Computed values

Compound	Symmetry	Functional	Remark	Result
orthorhombic Mo3WZr6	Amm2, #38	r2SCAN meta-GGA	-	density 8.580 g/cm3; average nearest-neighbour interatomic distance 2.826 Å; cell parameter a 4.801 Å; unit-cell parameter b 4.802 Å; lattice parameter c 17.11 Å; average bond length from W to its 8 closest atoms 2.886 Å
Rb6Li2Ag4BiSb3	Cm	HSE06 hybrid DFT	-	density 4.389 g/cm3; average nearest-neighbour interatomic distance 3.092 Å; cell parameter a 14.03 Å; unit-cell parameter b 12.19 Å; lattice parameter c 9.079 Å; lattice parameter β (conventional cell) 131.7 degrees
monoclinic Cd2MnNbO6	C2, #5	HSE06 hybrid DFT	not the ground state	density 6.678 g/cm3; average nearest-neighbour interatomic distance 1.966 Å; cell parameter a 9.601 Å; unit-cell parameter b 5.450 Å; lattice parameter c 5.258 Å; lattice parameter β (conventional cell) 122.1 degrees
orthorhombic BaBi2O5Sr	Pnma, #62	r2SCAN meta-GGA	-	density 6.474 g/cm3; average nearest-neighbour interatomic distance 2.186 Å; cell parameter a 14.85 Å; unit-cell parameter b 6.299 Å; lattice parameter c 7.927 Å; average bond length from Sr to its 6 closest atoms 2.558 Å
orthorhombic AsMg4NSb	Cmcm, #63	r2SCAN meta-GGA	-	density 4.047 g/cm3; average nearest-neighbour interatomic distance 2.323 Å; cell parameter a 5.971 Å; unit-cell parameter b 14.16 Å; lattice parameter c 5.977 Å; average bond length from Sb to its 9 closest atoms 2.992 Å
Ru2P3N	Pm	r2SCAN meta-GGA	-	density 6.499 g/cm3; average nearest-neighbour interatomic distance 2.031 Å; cell parameter a 4.798 Å; unit-cell parameter b 2.867 Å; lattice parameter c 5.741 Å; lattice parameter β (conventional cell) 91.23 degrees
monoclinic AsFePtSbZr2	Cc, #9	HSE06 hybrid DFT	-	density 9.280 g/cm3; average nearest-neighbour interatomic distance 2.554 Å; cell parameter a 8.653 Å; unit-cell parameter b 8.653 Å; lattice parameter c 7.376 Å; lattice parameter β (conventional cell) 125.3 degrees
triclinic As2P10Ru4Y	P1, #1	r2SCAN meta-GGA	-	density 5.895 g/cm3; average nearest-neighbour interatomic distance 2.365 Å; cell parameter a 7.034 Å; unit-cell parameter b 7.036 Å; lattice parameter c 7.038 Å; average bond length from P to its 4 closest atoms 2.344 Å
SrIrO3	P63mc	r2SCAN meta-GGA	-	density 7.768 g/cm3; average nearest-neighbour interatomic distance 2.131 Å; cell parameter a 5.588 Å; lattice parameter c 5.183 Å; average bond length from Sr to its 9 closest atoms 2.766 Å
monoclinic O8SnTi3	P2, #3	HSE06 hybrid DFT	-	density 5.109 g/cm3; average nearest-neighbour interatomic distance 1.894 Å; average bond length from Ti to its 6 closest atoms 1.973 Å; average bond length from Sn to its 6 closest atoms 2.056 Å
tetragonal Ag2Al7Ni6Rh	I-42m, #121	GGA-PBEsol	-	density 6.900 g/cm3; average nearest-neighbour interatomic distance 2.471 Å; cell parameter a 5.102 Å; lattice parameter c 15.89 Å; average bond length from Al to its 12 closest atoms 2.659 Å; average bond length from Rh to its 12 closest atoms 2.646 Å
monoclinic AgCuGa2V4	Pm, #6	r2SCAN meta-GGA	-	density 7.655 g/cm3; average nearest-neighbour interatomic distance 2.562 Å; cell parameter a 4.145 Å; unit-cell parameter b 3.132 Å; lattice parameter c 8.614 Å; lattice parameter β (conventional cell) 93.43 degrees
monoclinic Ag4As2Ba3Sb2Sr	Cm, #8	r2SCAN meta-GGA	-	density 6.295 g/cm3; average nearest-neighbour interatomic distance 2.967 Å; cell parameter a 19.79 Å; unit-cell parameter b 4.731 Å; lattice parameter c 8.198 Å; lattice parameter β (conventional cell) 114.5 degrees
SnGe3Si9C	Cm	r2SCAN meta-GGA	-	density 3.612 g/cm3; average nearest-neighbour interatomic distance 2.260 Å; cell parameter a 16.61 Å; unit-cell parameter b 3.816 Å; lattice parameter c 9.385 Å; lattice parameter β (conventional cell) 111.6 degrees
monoclinic F12Hg2MnTc	C2/m, #12	r2SCAN+D3(BJ)	-	density 6.191 g/cm3; average nearest-neighbour interatomic distance 1.921 Å; cell parameter a 10.44 Å; unit-cell parameter b 7.786 Å; lattice parameter c 5.509 Å; lattice parameter β (conventional cell) 110.5 degrees
triclinic Co3FeNi2	P-1, #2	r2SCAN meta-GGA	-	density 8.914 g/cm3; average nearest-neighbour interatomic distance 2.442 Å; cell parameter a 4.946 Å; unit-cell parameter b 5.541 Å; lattice parameter c 5.568 Å; average bond length from Co to its 12 closest atoms 2.486 Å